Simulation summary

[BLYP] MgMnAu2 (space group P4/mmm), (110) surface, 9.1 Å film: density of states within about 0.2 eV of the Fermi level = 0.516 states/eV per atom, spin polarisation near the Fermi level = -31.91 %, largest spin moment on one atom = 4.064 μB
[PBEsol] (100) ZrNiGeAs surface (space group P4/nmm), 3.7 Å film (remark: doubtful): density of states within about 0.2 eV of the Fermi level = 0.597 states/eV per atom
[r2SCAN] (010) Fe₂C surface (space group Pbcm), 4.9 Å film: density of states within about 0.2 eV of the Fermi level = 0.584 states/eV per atom, spin polarisation near the Fermi level = -50.55 %, largest spin moment on one atom = 3.045 μB
[r2SCAN] (010) GaCu₂Ca₂ surface (space group C2/c), 8.3 Å film: density of states within about 0.2 eV of the Fermi level = 0.586 states/eV per atom
[vdW-DF3-opt2] (11-20) SnInSc₄C₂ surface (space group P-6m2), 8.3 Å film: density of states within about 0.2 eV of the Fermi level = 0.554 states/eV per atom
[r²SCAN+SOC] (100) CuPdBaSb₂ surface (space group P4/nmm), 9.3 Å film: density of states within about 0.2 eV of the Fermi level = 0.408 states/eV per atom
[PBEsol] (10-10) Al₆Ga₂Fe surface (space group P-62m), 12.1 Å film: density of states within about 0.2 eV of the Fermi level = 0.399 states/eV per atom, spin polarisation near the Fermi level = 1.62 %, largest spin moment on one atom = 0.603 μB
[HSE06] (001) Ni₄PdS₈ surface (space group F-43m), 9.4 Å film: density of states within about 0.2 eV of the Fermi level = 0.390 states/eV per atom
[rMS-RPBEl] (101) Cu₄Ni₂Sc surface (space group I4/mmm), 11.2 Å film: density of states within about 0.2 eV of the Fermi level = 0.615 states/eV per atom
[r2SCAN] (010) Zr₃ScY₂N₆ surface (space group C2/m), 4.9 Å film: density of states within about 0.2 eV of the Fermi level = 0.422 states/eV per atom
[r2SCAN] MoRuGe, (11-20) film, about 8 Å thick (on the ordered crystal's own axes), with Co for the outermost Ru: density of states within about 0.2 eV of the Fermi level = 0.559 states/eV per atom
[r2SCAN] Mo6Ag (space group Fmmm), (010) surface, 4.4 Å film: density of states within about 0.2 eV of the Fermi level = 0.900 states/eV per atom
[HSE06] (100) CoZrSi₃ surface (space group Cmmm), 5.7 Å film: density of states within about 0.2 eV of the Fermi level = 0.534 states/eV per atom
[r2SCAN] (100) Bi₂CoLa₄ surface (space group I4/mmm), 9.9 Å film: density of states within about 0.2 eV of the Fermi level = 0.881 states/eV per atom
[LDA] Al₆Sc₂Y (space group P6/mmm): density of states within about 0.2 eV of the Fermi level = 0.393 states/eV per atom
[vdW-DF2] V5Ir (space group Cmmm): density of states within about 0.2 eV of the Fermi level = 0.810 states/eV per atom
[HSE06] (11-20) ZnPtSr surface (space group P6₃/mmc), 8.7 Å film (remark: doubtful): density of states within about 0.2 eV of the Fermi level = 0.268 states/eV per atom
[vdW-DF2] (10-10) Zr₆SiSb₂ surface (space group P-62m), 13.0 Å film: density of states within about 0.2 eV of the Fermi level = 0.822 states/eV per atom
[HSE12] (11-20) GaV₄GeC₂ surface (space group P-6m2), 7.3 Å film: density of states within about 0.2 eV of the Fermi level = 0.386 states/eV per atom
[PBEsol] (100) MoTiN surface (space group P4/nmm), 6.1 Å film: density of states within about 0.2 eV of the Fermi level = 0.969 states/eV per atom
[r2SCAN] Ca2PtAs2 (space group C2/m), (110) surface, 7.9 Å film: density of states within about 0.2 eV of the Fermi level = 0.481 states/eV per atom
[PBEsol] (010) Ir₅Mo surface (space group C2/m), 3.8 Å film: density of states within about 0.2 eV of the Fermi level = 1.360 states/eV per atom
[mBEEF] Nb₂HfN (space group P4/nmm): density of states within about 0.2 eV of the Fermi level = 0.780 states/eV per atom
[HSE06] (001) Sn₂Ag₃Au₄ surface (space group C2/m), 17.1 Å film: density of states within about 0.2 eV of the Fermi level = 0.243 states/eV per atom
[LDA] YGa3Al2 (space group P-3m1), (10-10) surface, 7.8 Å film: density of states within about 0.2 eV of the Fermi level = 0.382 states/eV per atom
[optB86b-vdW] SnGe₄C (space group Cm): density of states within about 0.2 eV of the Fermi level = 0.104 states/eV per atom
[HISS] FeCo5Al6 (space group Cmmm), (010) surface, 6.0 Å film: density of states within about 0.2 eV of the Fermi level = 0.189 states/eV per atom, spin polarisation near the Fermi level = 74.41 %, largest spin moment on one atom = 2.601 μB
[vdW-DF] (101) Cu₂Pt₃Mo surface (space group P4/mmm), 10.7 Å film: density of states within about 0.2 eV of the Fermi level = 0.674 states/eV per atom
[HISS+SOC] (100) Rh₂YB₂C surface (space group I4/mmm), 3.7 Å film: density of states within about 0.2 eV of the Fermi level = 0.278 states/eV per atom
[PBEsol] (001) Zn₃ScMg surface (space group Cmcm), 4.3 Å film: density of states within about 0.2 eV of the Fermi level = 0.887 states/eV per atom
[r2SCAN] (100) BiIn₂Ti₅ surface (space group I4/mmm), 4.2 Å film: density of states within about 0.2 eV of the Fermi level = 1.025 states/eV per atom
[r²SCAN+rVV10] (101) Ir₅Mo₄Mg surface (space group P4/mmm), 11.0 Å film: density of states within about 0.2 eV of the Fermi level = 0.745 states/eV per atom